Compound & Space group & System & Functional & Remark & Result & experimental value \\
\hline
ordered PbS$_{0.5}$Se$_{0.5}$ & - & 2D sheet, uniaxial ΔL/L$_0$ = +2% along the in-plane direction orthogonal to a shortest lattice vector & LDA & doubtful: it includes the strain energy of another functional's geometry & E$_{strained}$ − E$_{unstrained}$ 8.530 meV atom⁻¹ & - \\
VCrSr$_2$O$_6$ & P4/mmm, No. 123 & P4/mmm ordering, 67% unlike pairs & PET-OMat-S (machine-learned potential) & - & cell volume per atom 11.9 Å3/atom & - \\
Al$_6$CuNi$_3$Co$_2$ & Cm, No. 8 & -4.5% strain applied along the [001] axis & r²SCAN+rVV10 & - & density of states within about 0.4 eV of the Fermi energy 0.467 states/eV per atom & - \\
TaMo$_3$S$_6$Se$_2$ & P3m1, No. 156 & -3% biaxial strain parallel to (0001) & PBE+D3(BJ) & - & density of states within about 0.4 eV of the Fermi energy 0.191 states/eV per atom; E$_{strained}$ − E$_{unstrained}$ 28.74 meV atom⁻¹; mean in-plane stress σ$_∥$ (positive = tensile) -8.672 GPa & - \\
InGaN2 & P3m1 & +3.6% shear strain between [0001] and [1-100] & PW91 & - & hole effective mass (harmonic mean over directions) 0.164 m_0 & - \\
ordered Mg$_{0.6}$Cd$_{0.4}$O & R-3m, No. 166 & - & PBEsol & - & cell volume per atom 10.8 Å3/atom & - \\
Al$_2$O$_3$ & R-3, No. 148 & - & HSE06@PBE & - & theoretical bandgap energy 7.53 eV & Al2O3 (phase not stated): band gap = 9.0 eV \\
Hf3WO8 & C222 & - & PET-OMat-S (machine-learned potential) & - & lowest optical phonon frequency at Γ (imaginary shown as negative) 106.8 cm^-1 & - \\
Sc$_4$YN$_5$ & Immm, No. 71 & -0.8% biaxial strain parallel to (001) & PBEsol & - & E$_{strained}$ − E$_{unstrained}$ 2.308 meV atom⁻¹; mean in-plane stress σ$_∥$ (positive = tensile) -3.739 GPa & - \\
ordered In$_{0.75}$Ga$_{0.25}$P & Amm2, No. 38 & chemically ordered, Amm2 & revPBE+D3(BJ) & - & cell volume per atom 24.0 Å3/atom & - \\
SnCdO$_3$ & R32, No. 155 & - & r²SCAN & - & bulk modulus K 161 GPa & SnCdO3 (phase not stated): bulk modulus = 185 GPa \\
TaGaBa$_4$O$_8$ & C2/m, No. 12 & - & HSE06@PBE & - & theoretical bandgap energy 4.94 eV & - \\
ordered InGa$_{0.5}$Al$_{0.5}$S$_3$ & P-6m2, No. 187 & 0.5 GPa & HSE06@PBE & - & theoretical direct gap E$_g$,dir 1.355 eV & - \\
SrTaSbO6 & F-43m & on the lattice of CaTaSbO6 & PBEsol & doubtful & hole effective mass (harmonic mean over directions) 1.409 m_0 & - \\
Cd$_4$YPO$_4$ & P4/mmm, No. 123 & +2.4% biaxial strain parallel to (001) & PBE & - & length of lattice vector a 4.769 Å; lattice parameter c 7.684 Å; density 6.019 g cm⁻³; average distance from each atom to its closest neighbor 2.321 Å; minimum first-shell coordination distance d$_{min}$ of O 2.216 Å; first-shell O bond distance (max.) 2.386 Å & - \\
Ti2W2CoCu3 & I4mm & - & PBE & - & length of lattice vector a 4.407 Å; lattice parameter c 11.52 Å; density 10.58 g cm⁻³; average distance from each atom to its closest neighbor 2.547 Å & - \\